Formula & Space group & System & Method & Remark & ¹⁹F isotropic hfc constant [MHz] & ¹⁹F dipolar hyperfine coupling T (A∥ = A$_{iso}$ + 2T) [MHz] \\
\hline
4H-silicon carbide & - & defect pair of F replacing C and a C antisite on the Si site, 4H polytype, charge 0, spin 1/2, on the hexagonal site of Si and the quasi-cubic site of C, about Cs symmetry, nucleus: F with 1 Si at 1.62 Å, part of the defect, 2.4 Å from the atom with the most spin & r2SCAN on HSE06 geometries & in a test radical the isotropic part was over 25% off the all-electron value & 68.6 & 14.7 \\
monoclinic zirconia & P2$_{1}$/c, No. 14 & defect pair of Si replacing Zr and F replacing O, charge 0, spin 1/2, on the O site with 4 Zr at a mean 2.21 Å, about C1 symmetry, nucleus: F with 3 Zr at 2.21 to 2.33 Å and 1 O at 2.48 Å, part of the defect, 2.76 Å from the atom with the most spin & PBEsol on HSE06 geometries & this charge is never the stable one; in a test radical the isotropic part was over 25% off the all-electron value & 283 & 29.9 \\